DFT results

According to r²SCAN+rVV10, the (10-10) surface of LaPt2B (P6222) has a surface energy per unit area of 1.7 J/m².
At the r2SCAN level, CaBe2As2 (P-3m1) shows an optical dielectric constant calculated with r2SCAN of 9.11.
According to r²SCAN+rVV10, the (110) facet of tetragonal BaNH (No. 107) has a VBM depth below vacuum of 2.0 eV.
According to r²SCAN+rVV10, the (010) facet of monoclinic VOF3 (No. 9) has a surface energy per unit area of 0.1 J/m².
At the VASP (PBEsol with hybrid band edges) level, GeO2, doped with 10^15.5 cm⁻³ Al, grown at 750 °C with anion share 1 shows an acceptor ionization energy of 0.313 eV.
According to r2SCAN, monoclinic AgBiCl6 (No. 5) has an optical dielectric constant calculated with r2SCAN of 4.68.
According to r2SCAN, La2Co8B8H (P-1) (no spin) has a formation enthalpy of -0.3 eV atom⁻¹.
At the r2SCAN level, tetragonal CsLiWO4 (No. 82) shows a density ρ of 4.46 g cm⁻³, a formation energy ΔEcp relative to the most competing phases of -25 meV atom⁻¹ and a crystal binding energy relative to isolated atoms of 5.51 eV atom⁻¹.